| crystal | symmetry | theory | result |
|---|---|---|---|
| La2SnTe | R-3m | r2SCAN+rVV10 | imaginary part of the interband dielectric function at 0.5 eV 19; imaginary part of the interband dielectric function at 0.75 eV 17; imaginary part of the interband dielectric function at 1 eV 15; imaginary part of the interband dielectric function at 1.25 eV 13; imaginary part of the interband dielectric function at 1.5 eV 12; imaginary part of the interband dielectric function at 2 eV 11 |
| tetragonal SrBaSeF<sub>2</sub> | P4mm, no. 99 | r2SCAN+rVV10 | enthalpy of formation -3.40 eV atom⁻¹ |
| tetragonal CuPdLa<sub>2</sub>As<sub>2</sub>O<sub>2</sub> | P-4m2, no. 115 | r²SCAN | volume-specific absorption cross-section σ<sub>abs</sub>/V of a small sphere in H₂O (400–700 nm) 8.3 μm²/μm³; volume-specific absorption cross-section σ<sub>abs</sub>/V of a small sphere in H₂O (700–1350 nm) 16 μm²/μm³ |
| tetragonal Sn<sub>8</sub>NiCa<sub>2</sub> | P4/mmm, no. 123 | r²SCAN | bulk modulus B<sub>0</sub> 56 GPa |
| tetragonal TiMnLi<sub>2</sub>O<sub>4</sub> | I-4m2, no. 119 | r2SCAN+U | effective mass of electrons 0.95 m0 |
| monoclinic Zn<sub>4</sub>Ag<sub>2</sub>Cu<sub>3</sub> | C2/m, no. 12 | r²SCAN | volume-specific absorption cross-section σ<sub>abs</sub>/V of a small sphere in H₂O (400–700 nm) 23 μm²/μm³; volume-specific absorption cross-section σ<sub>abs</sub>/V of a small sphere in H₂O (700–1350 nm) 0.72 μm²/μm³ |
| tetragonal Al<sub>2</sub>Ag | P4/nmm, no. 129 | r²SCAN | real permittivity ε′ at 633 nm -34; imaginary part of the dielectric function at 633 nm 53 |
| cubic Be<sub>13</sub>Dy | Fm-3c, no. 226 | r²SCAN | plasma energy 4.22 eV; rms Fermi velocity ⟨v_F²⟩^(1/2) 6.05 ×10⁵ m/s; ρλ 17.7 ×10⁻¹⁶ Ω m² |
| orthorhombic AgCoLa<sub>2</sub> | Amm2, no. 38 | r2SCAN + SOC | m<sub>L</sub>(Co) with spins along the c direction 0.077 μB; m<sub>orb</sub>(Co) for M ∥ b 0.072 μB |
| YPdSb | P63mc | r²SCAN | calculated E<sub>g</sub> 0.00 eV |
| tetragonal RhMo<sub>4</sub>Ta<sub>5</sub> | P4/mmm, no. 123 | r²SCAN | volume per atom 16.5 A^3/atom |
| hexagonal RuZr<sub>6</sub>Te<sub>2</sub> | P-62m, no. 189 | r²SCAN | imaginary part of the interband dielectric function at 3 eV 15; imaginary part of the interband dielectric function at 5 eV 7.5 |
| hexagonal CuRh<sub>4</sub>La | P-6m2, no. 187 | r²SCAN | 5d-projected local density of states at the Fermi level per eV per lanthanum atom 0.24; 4f-projected local density of states at the Fermi level per eV per lanthanum atom 0.057; 4d-projected local density of states at the Fermi level per eV per rhodium atom 1.04; 3d-projected local density of states at the Fermi level per eV per copper atom 0.17 |
| tetragonal GaZn<sub>2</sub>MgSr | I4mm, no. 107 | r²SCAN | colour parameter L* 82; colour parameter a* 2; colour coordinate b* 6; CIE 1976 a,b chroma 6 |
| PdPt4Zn5 | P4/mmm | r²SCAN | closest Pd–Zn contact distance 2.64 Å; closest Pt–Zn contact distance 2.65 Å |
| monoclinic KN<sub>2</sub>H<sub>6</sub>Br | C2/c, no. 15 | r2SCAN+rVV10 | closest N–H contact distance 1.02 Å; closest H–Br contact distance 2.61 Å; closest K–N contact distance 2.88 Å |
| rhombohedral CeLiNa<sub>2</sub>I<sub>6</sub> | R3, no. 146 | r2SCAN+U | closest Li–I contact distance 2.99 Å; closest Ce–I contact distance 3.14 Å; closest Na–I contact distance 3.15 Å |
| trigonal Cu<sub>2</sub>BaS<sub>2</sub> | P-3m1, no. 164 | r²SCAN | closest Cu–S contact distance 2.38 Å; closest Ba–S contact distance 3.10 Å |
| tetragonal GaNbY | P4/nmm, no. 129 | r²SCAN | imaginary part of the interband dielectric function at 0.5 eV 34; imaginary part of the interband dielectric function at 0.75 eV 24; imaginary part of the interband dielectric function at 1 eV 24; imaginary part of the interband dielectric function at 1.25 eV 33; imaginary part of the interband dielectric function at 1.5 eV 30; imaginary part of the interband dielectric function at 2 eV 18 |
| orthorhombic PtTaTi<sub>2</sub> | Ama2, no. 40 | r²SCAN | Bader partial charge averaged over Ti sites 1.10 e; Bader partial charge averaged over Ta sites 0.34 e; Bader partial charge averaged over Pt sites -2.54 e |
| orthorhombic MnPbBaS<sub>3</sub> | Cmcm, no. 63 | r2SCAN+rVV10 | conduction-band density-of-states effective mass 2.5 m0; conduction band effective density of states N<sub>c</sub> at 300 K 9.9e+19 cm⁻³; gap to the next-higher conduction band in the same spin channel 0.00 eV; hole effective mass 0.82 m0; density of states effective mass of holes 1.4 m0; effective valence band density of states (300 K) 4.3e+19 cm⁻³ |
| trigonal AlFe<sub>2</sub>Ba<sub>3</sub>O<sub>9</sub> | P-3m1, no. 164 | r2SCAN+U | closest Al–O contact distance 1.96 Å; closest Fe–O contact distance 1.97 Å; closest Ba–O contact distance 2.79 Å |
| cubic Mn<sub>4</sub>Be<sub>3</sub>Si<sub>3</sub>O<sub>12</sub>Te | P-43n, no. 218 | r2SCAN+U | number of 3d electrons per manganese atom in filled states 5.2; band center ε_3d − E<sub>VBM</sub> of occupied Mn states -2.45 eV; number of 3p electrons per silicon atom in filled states 0.9; band center ε_3p − E<sub>VBM</sub> of occupied Si states -5.43 eV; number of 2p electrons per oxygen atom in filled states 5.2; band center ε_2p − E<sub>VBM</sub> of occupied O states -3.97 eV |
| orthorhombic HgCsTe<sub>2</sub> | Cccm, no. 66 | r2SCAN+rVV10 | number of 5p electrons per cesium atom in filled states 6.0; barycentre of the filled part of the Cs 5p band referenced to the Fermi energy -9.04 eV; number of 5d electrons per mercury atom in filled states 9.9; barycentre of the filled part of the Hg 5d band referenced to the Fermi energy -7.31 eV; number of 5s electrons per tellurium atom in filled states 1.9; barycentre of the filled part of the Te 5s band referenced to the Fermi energy -11.06 eV |
| Na3TlCe2Se6 | C2/m | r2SCAN+rVV10 | volume per atom 26.5 A^3/atom |
| orthorhombic In<sub>2</sub>Au<sub>2</sub>Sc | Pmmn, no. 59 | r²SCAN | unscreened plasma energy of the conduction electrons 4.17 eV; lowest principal unscreened plasma frequency 2.05 eV; lowest-energy plasmon 11.14 eV; plasmonic FOM (−Re ε/Im ε) at 633 nm 0.14; percentage of solar radiation absorbed by an opaque slab 39 %; daylight transmittance of a 10 nm film 19 % |
| KSbTe2S6 | R3 | r2SCAN+rVV10 | band center ε_5s − E<sub>VBM</sub> of occupied Te states -11.91 eV; number of 5p electrons per tellurium atom in filled states 3.1; number of 3p electrons per sulfur atom in filled states 4.7; band center ε_3p − E<sub>VBM</sub> of occupied S states -2.42 eV |
| orthorhombic AlScB<sub>3</sub> | Cmcm, no. 63 | r²SCAN | interband ε<sub>2</sub> averaged over 800–2500 nm 14 |
| monoclinic Ag<sub>2</sub>RhBa<sub>2</sub> | C2/m, no. 12 | r²SCAN | number of 5p electrons per barium atom in filled states 6.0; barycentre of the filled part of the Ba 5p band referenced to the Fermi energy -13.91 eV; number of 4d electrons per rhodium atom in filled states 9.0; barycentre of the filled part of the Rh 4d band referenced to the Fermi energy -1.37 eV; number of 4d electrons per silver atom in filled states 9.9; barycentre of the filled part of the Ag 4d band referenced to the Fermi energy -4.77 eV |
| K2Mg2Be3F12 | P213 | r2SCAN shifted to the HSE06 gap | long-wavelength index of refraction 1.35; electronic dielectric constant 1.83; RI at 589 nm 1.36; ν<sub>d</sub> 130; photon energy hν at the 1 per micron onset of direct absorption 9.89 eV; calculated absorption onset relative to the band gap 0.42 eV |
| Ba2LaGaS5 | P-1 | r2SCAN+rVV10 | number of 5p electrons per barium atom in filled states 6.0; band center ε_5p − E<sub>VBM</sub> of occupied Ba states -11.77 eV; number of 5d electrons per lanthanum atom in filled states 1.8; number of 4f electrons per lanthanum atom in filled states 0.2; band center ε_4f − E<sub>VBM</sub> of occupied La states -0.82 eV; number of 4s electrons per gallium atom in filled states 0.9 |
| trigonal K<sub>3</sub>SrB<sub>2</sub>O<sub>6</sub> | P-3m1, no. 164 | r²SCAN | ⟨μ<sub>spin</sub>(O)⟩ including induced moments 0.17 μB |